Calculated properties

At the DFT (r2SCAN) level, Pd2Ag5 (C2/c, monoclinic) shows a density of states within about 0.4 eV of the Fermi level of 0.269 states/eV per atom. According to r2SCAN+SOC, SrRhBi (P21/m, monoclinic) has a density of states within about 0.2 eV of the Fermi level of 0.514 states/eV per atom. At the DFT (r2SCAN) level, a neutral boron vacancy defect (next to 6 Ir) in Pu2Ir3Rh3B4 (P6/mmm, hexagonal) (24-atom cell, from the pure elements) (remark: doubtful: it includes the strain energy of another functional's geometry) shows a formation energy of 0.34 eV. According to DFT (r2SCAN), Ca2MgCu4 (I4/mcm, tetragonal) has a volume of 20.5 Å³ per atom. According to DFT (PBEsol), Pd2Au8Al (C2/m, monoclinic) has a lowest optical phonon at the zone centre (negative if imaginary) of 51.68 cm⁻¹. According to hybrid DFT (HSE06), a (100)-oriented Mg4Rh3Cu surface (I4/mmm, tetragonal) (10.9 Å film) has a computed band gap of 0.00 eV. According to r2SCAN+SOC, a (100)-oriented Ta2WB2 surface (P4/mbm, tetragonal) (12.1 Å film) has a work function of 4.30 eV. At the BEEF-vdW level, a neutral O vacancy in Ba2WAlO6 (I4/mmm) (30-atom cell) shows a density of states within about 0.4 eV of the Fermi level of 0.493 states/eV per atom. At the hybrid DFT (HSE06) level, a (100)-oriented Pd4Ag3Ga surface (I4/mmm, tetragonal) (6.2 Å film) shows a computed band gap of 0.00 eV. According to hybrid DFT (HSE06), a (001)-cut slab of Hf2PtAu (about 13 Å thick (on the ordered crystal's own axes)) has a work function of 3.06 eV. At the DFT (PBEsol) level, a (010)-oriented HfTiSiGe surface (P21/m, monoclinic) (5.5 Å film) shows a work function of 3.98 eV. According to DFT (LDA), NaScP2S6 (Fdd2, orthorhombic) has a computed widest gap near the Fermi level of 2.480 eV and a computed gap between filled and empty levels of 2.480 eV. According to DFT (r2SCAN), Mg2Cd3Se4Te (Cm) has a computed band gap of 1.23 eV. At the DFT (PBEsol) level, a neutral magnesium interstitial in MgY2Ni (P4/mmm, tetragonal) (32-atom cell) shows a density of states within about 0.4 eV of the Fermi level of 0.756 states/eV per atom. At the DFT (r2SCAN) level, vanadium substituting for chromium in C11b Cr2Al (I4/mmm, tetragonal) (1 in 18) shows a lattice constant a of 2.942 Å, a lattice constant c of 8.620 Å, a mean distance from the doped site to its 4 nearest neighbours of 2.381 Å and a change in volume per atom of 0.722 %. At the MACE-MPA-0 (machine-learned potential) level, LaRuSbO6 (P312, trigonal) shows a shear modulus (Hill average) of 44.95 GPa, a Young's modulus (Hill average) of 120.3 GPa, an elastic constant C11 of 201.0 GPa, an elastic constant C12 of 107.5 GPa, an elastic constant C13 of 92.26 GPa and an elastic constant C33 of 149.8 GPa.